Crystal & Space group & System & Method & Remark & Result \\
\hline
germanium (100)-(2×1) surface, dimer dangling bonds each saturated by one H & - & reaction Ge-H* + AlCl3 → Ge-AlCl2* + HCl (ligand exchange on a hydrogen-ended surface), A = 1.28 nm² per surface cell & ωB97M-V//r²SCAN+rVV10 & not checked against measurements; a higher saddle may lie on the way; other bonds change too & energy barrier measured from the adsorbed state 1.69 eV; energy of the transition state above the separated reactants 0.78 eV; reverse reaction barrier relative to the adsorbed product state 0.49 eV; overall energy barrier including desorption (largest rise from any state to a later one) 1.69 eV \\
amorphous mixed oxide of indium, gallium and zinc in the atomic proportions 1:4:1 & - & O atom (neighbours Ga at 1.92 Å (which has 4 O), Zn at 1.95 Å (4 O), Ga at 2.00 Å (5 O), Ga at 2.01 Å (4 O); 2.87 Å from the defect) at an O vacancy (charge 0; the missing O was bonded to 2 Ga; nearest metals Ga at 1.7 Å, Ga at 1.7 Å, Zn at 2.7 Å, Ga at 2.9 Å and Zn at 3.1 Å) & r²SCAN with a full core hole & such values missed their lab check; a learned potential made the glass & defect-induced shift of the same atom's O K-edge onset -0.18 eV; O K-edge XANES centroid shift (same atom, with defect minus without) 0.10 eV \\
S_ad on free-standing ML InSe & - & - & DFT-HSE06 & not checked against measurements & binding energy of the free neutral atom to the sheet (positive if bound) 1.69 eV \\
low-cristobalite SiO$_2$(101) (single-silanol coverage: 4.9 nm⁻²) & - & band of the Si-O stretch of OH bonded to Si (mixed with the motion of the slab's own bonds; the lower in wavenumber of 2 such; 2 modes per cell) at the reacting site after the step O-H* + SiMe3(NEt2) → O-SiMe2(NEt2)* + CH4, in-plane cell area of 1.6 nm² & rev-vdW-DF2 & not checked against measurements; the product may have lower forms & infrared intensity per cell for polarization perpendicular to the surface 83 km/mol \\
3C-SiC & F-43m & C on Si's site next to O on C's site, 3C polytype, charge +1, spin 1/2, about C3v symmetry, nucleus: C with 4 Si at 1.88 to 1.89 Å, 5.13 Å from the atom with the most spin & DD-PBE0 on HSE06 geometries & - & carbon-13 contact hyperfine coupling 9.14 MHz; b(¹³C) (where A∥ = a + 2b) 0.13 MHz; site spin magnetisation (Voronoi-cell integration) 0.002 electrons \\
Mo(CH$_2$CHCH$_2$)$_4$* → Mo(CH$_2$CHCH$_2$)$_3$* + CH$_2$CHCH$_2$* on Mo(110) precovered with 11.4 H atoms/nm² & - & in-plane cell area 1.75 nm² & RPBE//rev-vdW-DF2 & the reactant is unbound in this method, so this means little & activation barrier relative to the adsorbed reactant 0.91 eV \\
HNMe2 adsorbed on bare β-Si3N4(10-10) & - & non-dissociative adsorption, θ = 0.76 nm⁻² & r²SCAN+rVV10 & not checked against measurements; a bond of the surface opens & adsorption energy E$_{ads}$ (negative = exothermic) -2.81 eV \\
cubic Y2O3 & Ia-3 & Fe on Y's site, charge 0, spin 5/2, on the Y site with 6 O at a mean 2.28 Å, about S6 symmetry, nucleus: O with 1 Fe at 2.13 Å and 3 Y at 2.27 to 2.32 Å, 2.13 Å from the atom with the most spin, mean of 6 alike & DD-PBE0 on HSE06 geometries & - & isotropic hyperfine parameter a for ¹⁷O -9.34 MHz; uniaxial hyperfine constant b of the oxygen-17 nucleus (A∥ = a + 2b) -2.39 MHz; eQV_zz/h at the ¹⁷O nucleus -2.36 MHz; site spin magnetisation (Voronoi-cell integration) 0.103 electrons \\
indium gallium oxide (amorphous, 2 In per 1 Ga) & - & H atom (of a hydroxyl; nearest O at 1.022 and 1.49 Å; its O has Ga at 1.99 Å (which has 5 O), Ga at 2.01 Å (6 O), In at 2.31 Å (6 O)) at interstitial H (charge +1; as a hydroxyl; nearest metals Ga at 2.4 Å, Ga at 2.4 Å, Ga at 2.4 Å, In at 2.8 Å and In at 2.9 Å) & HSE06 on r²SCAN geometries & such values missed their lab check, which had only other elements; a learned potential made the glass & ²H C_Q 0.142 MHz; EFG asymmetry parameter η 0.11 \\
hafnium zirconium oxide HfZrO$_4$ & Pc, #7 & titanium on the hafnium site adjacent to scandium on the hafnium site, polar orthorhombic phase, Hf and Zr in alternate (001) planes, charge 0, spin 1/2, about C1 symmetry, nucleus: Ti with 7 O at 1.86 to 2.34 Å, part of the defect, 2.16 Å from the atom with the most spin & r²SCAN on HSE06 geometries & transition-metal guests' couplings missed their lab check; a lower, rearranged state exists; the orbital term is left out, and may be large; in a test radical the isotropic part was over 25% off the all-electron value & axial component of the ⁴⁷Ti hyperfine tensor, (A∥ − a$_{iso}$)/2 -0.21 MHz \\
bare CoSi2(111), ending in a Si-Co-Si trilayer & - & O atom (bonded to C and Ti) of intact adsorbed Ti(OMe)4, coverage 0.91 per nm² & r²SCAN ΔSCF on r²SCAN+rVV10 geometries & its lab check passed, but had no case like this; the hole is probably overscreened in this small cell & O 1s core-level binding energy (CLBE, Fermi-level reference, aligned to one measured peak) 531.59 eV \\
Ti5Si3 & P63/mcm & interstitial S, under 1 bar each of H2S and H2, if no compound forms & RPBE on rescaled r²SCAN geometries & not checked against measurements; beyond the dilute limit, so only a formal value & log10 of the sulfur solubility (atoms per host atom) at 100 °C 28.7; log10 of the sulfur solubility (atoms per host atom) at 400 °C 14.2; log10 of the sulfur solubility (atoms per host atom) at 800 °C 7.7 \\
monoclinic-phase HfO$_2$ ($\bar{1}$11), bare, then loaded with HBr at 0.8 per square nanometre & - & recoil ejection of HfBr from the surface, outward-normal kick to the whole HfBr group incl. shared ligands, 6 Hf-O and 2 Br-Hf bonds to the surface, Hf 2.03 Å below the highest atom, 1.31 nm² cell, 0 K & DFT-r2SCAN & not checked against measurements & energy to remove a neutral HfBr fragment to infinity without any relaxation 23.80 eV \\
Ti3SiC2 & P63/mmc & H migration by the interstitial mechanism, no tunneling, in the slowest direction, along [001] & r²SCAN + harmonic transition-state theory & not checked against measurements & log10 of the diffusion coefficient in m²/s at 100 °C -24.4; log10 of the diffusion coefficient in m²/s at 400 °C -15.9; log10 of the diffusion coefficient in m²/s at 800 °C -12.2; activation energy for diffusion from the Arrhenius slope at 400 °C 1.37 eV; log10 D$_0$ (D$_0$ in m²/s, T = 400 °C) -5.7 \\
Li on Ru's site in amorphous Ru37Ta37N26 & - & mean over sites & PBEsol on r²SCAN geometries & not checked against measurements; a learned potential made the glass; only 1 site gave a value; sites were chosen for an easy hop of the host's atom & E$_b$(solute–V_Ru), neighbouring pair, positive for attraction 0.19 eV \\
MgZn7Se8 & F-43m & Al on Mg's site, an ordered alloy, with the pure elements as reservoirs & r²SCAN with HSE06 band edges & not checked against measurements & formation energy (E$_F$ = E$_g$/2) 0.60 eV; favored charge state for the Fermi level at the gap center 1 e \\